Calculated properties

Na3LaI3Br3 (space group Cm) by r2SCAN+rVV10 -> enthalpy of formation -1.74 eV atom⁻¹
MnAl3O6 (space group P-1) by DFT-PBE -> enthalpy of formation -2.59 eV atom⁻¹
Fe2O3 (space group P-1) by r2SCAN+U -> crystallographic density Dx 4.83 g cm⁻³; vs lab value: Fe2O3 (trigonal, R-3c): density = 5240 kg/m³ (293 K)
Ta4C2PCl (space group R-3m) by r2SCAN+rVV10 -> magnetic moment per atom 0.00 μB/atom
NiFeReO6 (space group P42nm) by r2SCAN+U -> current spin polarization along the optimal direction 0.0 %, max. AM spin splitting 0.00 eV, mean altermagnetic spin-splitting energy ⟨ΔE⟩ 0.000 eV, altermagnetic (AM) stabilisation energy ΔE = min(E_non-AM) − min(EAM) -6.4 meV per magnetic atom
CsFeOs2O8 (space group P-3m1) by the learned potential PET-OMATPES, at its own relaxed structure and not DFT's -> mean atomic volume of the MLFF-optimized structure 19.22 Å³ per atom, MLIP formation energy (MLIP-relaxed structures) -1.160 eV atom⁻¹, ML-potential decomposition energy (negative if stable, all structures relaxed with the same potential) 138 meV per atom
Li2NpTe2 (space group I4/mmm) by DFT-PBE -> enthalpy of formation -0.74 eV atom⁻¹
KGdTe4 (space group P4/nbm) by r2SCAN+rVV10 -> magnetic moment per atom 0.00 μB/atom
yttrium monoaluminate perovskite by DFT-HSE06 -> calculated VBM–CBM gap 7.36 eV
TiNbS2 (space group P2_1/m) by DFT-r2SCAN -> crystallographic density Dx 5.40 g cm⁻³, energy relative to competing phases 41 meV per atom, cohesive energy (E_coh) 5.62 eV atom⁻¹, N(EF) 0.41 per eV per atom
Mn4VO5 (space group Immm) by r2SCAN+U -> enthalpy of formation -2.00 eV atom⁻¹
RbO4 (space group I422) by DFT-r2SCAN -> enthalpy of formation -0.40 eV atom⁻¹
TlFe3Te3 (space group P2_1/m) by DFT-r2SCAN -> crystallographic density Dx 7.35 g cm⁻³, energy relative to competing phases 43 meV per atom, cohesive energy (E_coh) 3.40 eV atom⁻¹, N(EF) 0.67 per eV per atom
La5Al8 (space group I-4m2) by DFT-r2SCAN -> cell volume per atom 27.0 Å³ per atom
KIr2Sb2 (space group I4/mmm), spin-unpolarized by DFT-r2SCAN -> cell volume per atom 25.4 Å³ per atom
BaCuVSe4 (space group Ama2) by r2SCAN+rVV10 -> calculated VBM–CBM gap 0.77 eV